First-principles data

GGA-PBE predicts that As3 Cr5 Zn1 in P-3c1 has a largest atomic spin magnetic moment of 2.340 μB.